{"compound": "C₉H₁₂N₄O", "space_group": "P1̄", "method": "r2SCAN+rVV10", "average Bader volume of C [Å3]": 7.9, "average Bader volume of H [Å3]": 5.9, "average Bader volume of O [Å3]": 17.7, "average Bader volume of N [Å3]": 15.0}
{"compound": "CaU₂O₇", "space_group": "R3̄m", "method": "r2SCAN", "average Bader volume of Ca [Å3]": 11.3, "average Bader volume of U [Å3]": 13.6, "average Bader volume of O [Å3]": 12.7}
{"compound": "TaVRu", "space_group": "I4mm", "method": "r2SCAN", "average Bader volume of Ta [Å3]": 15.4, "average Bader volume of V [Å3]": 10.8, "average Bader volume of Ru [Å3]": 18.5}
{"compound": "Sc₂Pd₅In", "space_group": "Pbam", "method": "r2SCAN", "average Bader volume of Sc [Å3]": 10.2, "average Bader volume of Pd [Å3]": 19.0, "average Bader volume of In [Å3]": 17.1}
{"compound": "Cs₃PtP₂", "space_group": "C2/c", "method": "r2SCAN+rVV10", "average Bader volume of Cs [Å3]": 37.2, "average Bader volume of Pt [Å3]": 35.0, "average Bader volume of P [Å3]": 28.3}
{"compound": "MgInSn3", "space_group": "Ama2", "method": "r2SCAN", "average Bader volume of Mg [Å3]": 8.4, "average Bader volume of In [Å3]": 30.6, "average Bader volume of Sn [Å3]": 35.2}
{"compound": "SrBiSbO₆", "space_group": "P3̄1c", "method": "r2SCAN", "average Bader volume of Sr [Å3]": 18.0, "average Bader volume of Bi [Å3]": 12.8, "average Bader volume of Sb [Å3]": 9.1, "average Bader volume of O [Å3]": 16.2}
{"compound": "Ca₂Ir₂ZnAl₃", "space_group": "Cm", "method": "r2SCAN", "average Bader volume of Ca [Å3]": 14.4, "average Bader volume of Ir [Å3]": 36.9, "average Bader volume of Zn [Å3]": 19.2, "average Bader volume of Al [Å3]": 12.5}
{"compound": "MnCr₃(PO₄)₆", "space_group": "P1", "method": "r2SCAN+U", "average Bader volume of Mn [Å3]": 6.5, "average Bader volume of Cr [Å3]": 6.4, "average Bader volume of P [Å3]": 2.8, "average Bader volume of O [Å3]": 14.9}
{"compound": "CeIrH₄", "space_group": "C2/c", "method": "r2SCAN", "average Bader volume of Ce [Å3]": 18.9, "average Bader volume of Ir [Å3]": 22.2, "average Bader volume of H [Å3]": 5.9}
{"compound": "ordered Mg₀.₅Cd₀.₅PuO₄", "space_group": "Cmmm", "method": "r2SCAN+U", "average Bader volume of Mg [Å3]": 5.0, "average Bader volume of Cd [Å3]": 13.8, "average Bader volume of Pu [Å3]": 14.2, "average Bader volume of O [Å3]": 13.7}
{"compound": "yttrium(III) iodide (YI₃)", "space_group": "R3̄", "method": "r2SCAN+rVV10", "average Bader volume of Y [Å3]": 15.8, "average Bader volume of I [Å3]": 50.5}